First-principles data

At the hybrid DFT (HSE06) level, the neutral arsenic vacancy (site 2 of 7) in In₄Ga₃As₇ in P1 (calculated in a cell of 28 atoms) shows a computed widest band gap in the vicinity of the Fermi level of 0.267 eV and a computed E_LUMO − E_HOMO of 0.000 eV.

At the r²SCAN50 level, titanium-site chromium in rutile (TiO₂) (1 in every 8 substituted) shows a computed widest band gap in the vicinity of the Fermi level of 5.504 eV, a computed E_LUMO − E_HOMO of 5.504 eV, a net spin magnetisation per cell of 2 μB and a largest on-site spin moment of 1.735 μB. When undoped TiO2 (rutile, P42/mnm) is measured, the band gap is 3.0 eV (direct).

At the GW (G₀W₀@r²SCAN) level, the neutral platinum vacancy (next to 6 Se) in Sn₂Pt₂SSe₇ in P1 (calculated in a cell of 36 atoms) shows a computed widest band gap in the vicinity of the Fermi level of 1.028 eV and a computed E_LUMO − E_HOMO of 1.028 eV.

According to DD-r²SCANH, a neutral silver antisite on the rubidium site in Rb₂AgCoCl₆ in Fm3̄m (calculated in a cell of 40 atoms) (remark: doubtful: the k-points may have missed a band edge, or a crossing of bands) has a computed widest band gap in the vicinity of the Fermi level of 3.044 eV and a computed E_LUMO − E_HOMO of 3.044 eV.

At the HISS level, S substituting for O in ZnAl2O4 spinel in Fd-3m (1 in 16) shows a computed widest band gap in the vicinity of the Fermi level of 5.578 eV and a computed E_LUMO − E_HOMO of 5.578 eV.

According to HSEsol, In5Ga3Se5S3 in Cm has a computed widest band gap in the vicinity of the Fermi level of 1.363 eV and a computed E_LUMO − E_HOMO of 1.363 eV.

According to vdW-DF-C09, K₂GeSe₃ in P1̄ has a computed widest band gap in the vicinity of the Fermi level of 1.845 eV and a computed E_LUMO − E_HOMO of 1.845 eV.

According to hybrid DFT (HSE06), arsenic-site copper in CdAs₂ in I4₁22 (1 in every 16 substituted) has a computed widest band gap in the vicinity of the Fermi level of 0.944 eV and a computed E_LUMO − E_HOMO of 0.944 eV. As measured, undoped CdAs2 (I4122) has a band gap of 1.0 eV (298 K).